Crystal & System & Method & Remark & Log10 of the rate constant in cm³ molecule⁻¹ s⁻¹ (100 °C, high-pressure limit) & Log10 of the rate constant in cm³ molecule⁻¹ s⁻¹ (200 °C, high-pressure limit) & Log10 of the rate constant in cm³ molecule⁻¹ s⁻¹ (300 °C, high-pressure limit) & Log10 of the rate constant in cm³ molecule⁻¹ s⁻¹ (400 °C, high-pressure limit) \\
\hline
gas-phase conversion of PtCl₂(CO)₂ to PtClI(CO)₂ via protonolysis by HI with release of HCl & - & transition-state theory with Eckart tunneling on PW6B95-D3(BJ)//ωB97X-D3(BJ) & the same calculation in ωB97M-V missed its lab check on rates & -20.4 & -18.9 & -17.9 & -17.1 \\
gas-phase reaction SiCl3(CH2CH2CH3) + SiF(OH)(OSiH3)2 → SiCl2(CH2CH2CH3)(OSiF(OSiH3)2) + HCl & second reactant: a molecular model of a silanol beside a fluoride; surface modeled: silica & transition-state theory with Eckart tunneling on ωB97M-V//ωB97X-D3(BJ) & not checked against measurements; part of the path wasn't followed, so the barrier may be higher & -26.4 & -24.5 & -23.3 & -22.4 \\
gas-phase silylation SiH2Cl2 + SiH2Cl2 → SiH2ClSiHCl2 + HCl & - & transition-state theory with Eckart tunneling on CCSD(T)//ωB97X-D3(BJ) & not checked against measurements & -50.1 & -42.5 & -37.5 & -34.0 \\
vapor-phase conversion of Ga(CH₃)₃ and SiCl₄ into Ga(CH₃)₂Cl and SiCl₃CH₃ by exchange of ligands & - & transition-state theory with Eckart tunneling on ωB97M-V//ωB97X-D3(BJ) & not checked against measurements & -30.2 & -27.0 & -24.8 & -23.3 \\